formula; system; theory; remark; average displacement of the anions with respect to the cations [Å]; path-averaged dynamical charge of the anion [e]
polar orthorhombic HfO2 (space group Pca2_1) with 6.25% of the cations replaced by Sr and 12.5% by Ta; stress-free, single Hf26Ta4Sr2O64 special quasirandom structure, collective polarization reversal through the Pbcm intermediate with oxygen crossing the cation planes; r2SCAN+rVV10; -; 0.753; -2.02
Ca-doped polar orthorhombic HfO2 (Pca2₁) with Ca on 6.25% of cation sites and charge-compensating vacancies on 3.12% of O sites; (111) layer under equibiaxial strain of 0%, one Hf30Ca2O62 special quasi-random cell, domain-wall-free polarization reversal through the tetragonal phase; r2SCAN+rVV10; the tetragonal structure is distorted; 0.495; -1.95
Sr-doped polar orthorhombic HfO2 (Pca2₁) with Sr on 6.25% of cation sites and charge-compensating vacancies on 3.12% of O sites; (001) layer under equibiaxial strain of 0%, one Hf30Sr2O62 special quasi-random cell, domain-wall-free polarization reversal through the tetragonal phase; r2SCAN+rVV10; the tetragonal structure is distorted; 0.455; -1.95
wurtzite-structure Zn0.67Mg0.33O with 4.17% cation-site occupancy by hafnium and 4.17% charge-compensating metal-site vacancies; zero stress, one Zn28Mg16Hf2O48 SQS supercell, coherent switching path through the planar layered-hexagonal structure; r2SCAN+rVV10; -; 0.954; -1.99
polar orthorhombic (Pca21) ZrO2 with Ca on 3.12% of the cation sites, compensating vacancies on 1.56% of the O sites and uncompensated vacancies on 3.12% of the O sites; stress-free, one quasi-random Zr31CaO61 cell, uniform polarization reversal with the polar and spacer layers swapping roles; r2SCAN+rVV10; an electronic state is unsure; 0.543; -2.06
Gd-doped polar orthorhombic Hf0.75Zr0.25O2 (Pca2₁) with Gd on 12.5% of cation sites and charge-compensating vacancies on 3.12% of O sites; no applied stress, one quasirandom Hf21Zr7Gd4O62 supercell, single-domain homogeneous reversal by way of the T phase (P4_2/nmc); r2SCAN+rVV10; -; 0.405; -2.00
polar orthorhombic (Pca21) HfO2 with Ca on 3.12% of the cation sites and Ta on 6.25% of the cation sites; stress-free, one quasi-random Hf29Ta2CaO64 cell, uniform polarization reversal with oxygen crossing the cation planes, through Pbcm; r2SCAN+rVV10; -; 0.688; -2.04
Mg-doped polar orthorhombic Hf0.5Zr0.5O2 (Pca2₁) with Mg on 6.25% of cation sites and charge-compensating vacancies on 3.12% of O sites; (111) layer under equibiaxial strain of -2%, one Hf15Zr15Mg2O62 special quasi-random cell, domain-wall-free polarization reversal through the tetragonal phase; r2SCAN+rVV10; the tetragonal structure is distorted; 0.474; -1.97
Sc-doped polar orthorhombic Hf0.25Zr0.75O2 (Pca2₁) with Sc on 6.25% of cation sites and charge-compensating vacancies on 1.56% of O sites; stress-free cell, one SQS of composition Zr23Hf7Sc2O63, uniform +P to -P reversal, polar ↔ spacer layers; r2SCAN+rVV10; -; 0.539; -1.96